{"formula": "Si5GeN8", "sg": "Pm", "case": "-3% biaxial strain in the (001) plane", "xc": "r²SCAN", "distance from germanium to the furthest atom in its first coordination sphere [Å]": 1.812, "εzz (z normal to the (001) plane) [%]": 2.136}
{"formula": "gamma-GeTe", "sg": "Pnma", "xc": "rev-vdW-DF2", "distance from germanium to the furthest atom in its first coordination sphere [Å]": 3.116}
{"formula": "SnGe3Si2N8", "sg": "Pm", "case": "+1% (010) biaxial strain", "xc": "GGA-PBE", "distance from germanium to the furthest atom in its first coordination sphere [Å]": 1.902, "εzz (z normal to the (010) plane) [%]": -0.390}
{"formula": "SnGeSi4O12", "sg": "C2", "case": "-0.8% (001) biaxial strain", "xc": "GGA-PBEsol", "distance from germanium to the furthest atom in its first coordination sphere [Å]": 1.741, "εzz (z normal to the (001) plane) [%]": 0.303}
{"formula": "TiVSiGe", "sg": "Pmm2", "case": "+2.4% biaxial strain in the (001) plane", "xc": "GGA-PBE", "distance from germanium to the furthest atom in its first coordination sphere [Å]": 2.830, "εzz (z normal to the (001) plane) [%]": -2.412}
{"formula": "Li4Au3Cu3Ge2", "sg": "Cm", "case": "+1.2% biaxial strain in the (010) plane", "xc": "GGA-PBE", "distance from germanium to the furthest atom in its first coordination sphere [Å]": 2.636, "εzz (z normal to the (010) plane) [%]": -0.907}
{"formula": "ZrTiGe2", "sg": "Amm2", "xc": "GGA-PBE", "distance from germanium to the furthest atom in its first coordination sphere [Å]": 3.262}
{"formula": "TiHfGe2Si2", "sg": "F222", "case": "-2% [100] uniaxial strain", "xc": "GGA-PBEsol", "distance from germanium to the furthest atom in its first coordination sphere [Å]": 2.899, "avg. transverse strain εT [%]": 0.385}
{"formula": "SnGe3O8", "sg": "Cmmm", "case": "-2.4% uniaxial strain along [010]", "xc": "GGA-PBEsol", "distance from germanium to the furthest atom in its first coordination sphere [Å]": 1.918, "avg. transverse strain εT [%]": 0.268}
{"formula": "SnGeSc4Te8", "sg": "C222", "xc": "GGA-PBE", "distance from germanium to the furthest atom in its first coordination sphere [Å]": 3.027}
{"formula": "GeSi3", "sg": "Fmm2", "xc": "GGA-PBE", "distance from germanium to the furthest atom in its first coordination sphere [Å]": 2.456}
{"formula": "SnSi4Ge5", "sg": "Cm", "case": "+0.8% uniaxial strain along [001]", "xc": "GGA-PBEsol", "distance from germanium to the furthest atom in its first coordination sphere [Å]": 2.635, "avg. transverse strain εT [%]": -0.138}